Calculated properties

## GdTaO$_{4}$ [P2/c, No. 13]
r2SCAN meta-GGA results
phonon contribution to the Helmholtz free energy (T = 50 K): 66 meV per atom
phonon contribution to the Helmholtz free energy (T = 100 K): 64 meV per atom
phonon contribution to the Helmholtz free energy (T = 200 K): 54 meV per atom
phonon contribution to the Helmholtz free energy (T = 298 K): 37 meV per atom
phonon contribution to the Helmholtz free energy (T = 600 K): -52 meV per atom
phonon contribution to the Helmholtz free energy (T = 1000 K): -226 meV per atom

## La$_{3}$Ga$_{4}$Cl [I4/mcm, No. 140], n-type carriers
r2SCAN with spin–orbit coupling results
remark: The undoped crystal's own electrons and holes change the coefficient by 10 μV/K or more up to 10²¹ per cm³ at 300 K, up to 10²¹ at 600 K and up to 10²¹ at 900 K, and the second set's often at heavier doping and lower temperature too. Those values, of which some even have their sign reversed, hang on the overlap, and on giving electrons and holes the same relaxation time. r2SCAN can close a real gap. HSE06 gives these bands no gap
thermopower at 900 K for a doping level of 1e+18 cm⁻³: 3 uV/K
thermopower at 900 K for a doping level of 1e+19 cm⁻³: 3 uV/K
thermopower at 900 K for a doping level of 1e+20 cm⁻³: 3 uV/K
thermopower at 900 K for a doping level of 1e+21 cm⁻³: 10 uV/K

## HfTeSe [C2/m, No. 12], at T = 600 K
r2SCAN+rVV10 results
median speed of heat-carrying phonons along the highest-κ direction: 1.6 km/s
τ$_{median}$ of heat carriers along the axis of largest κ: 9.4 ps

## Ba4SrTe5 [R-3m]
r2SCAN with spin–orbit coupling results
intrinsic σ/τ along the a axis at 900 K: 0.00024 ×10¹⁸ per Ω m s
intrinsic σ/τ along c at 900 K: 0.00018 ×10¹⁸ per Ω m s